Computed values

Task: estimate the r²SCAN+rVV10 result for a free-standing (001) film of 4 cation layers cut from polar orthorhombic (Pca21) ZrO2 (polar axis c, with 1 × (OH⁻ added on the positive face and H⁺ added on the negative face) per 27 Å² cell) (remark: not checked against measurements).
Answer: polar displacement at the film center normalized to the bulk value (along the bulk polar direction) 113 %, absolute in-plane polar displacement of the cations with respect to the anions at mid-film 0.032 Å and cation off-centring towards the positive face, measured relative to the anions at the film centre 0.326 Å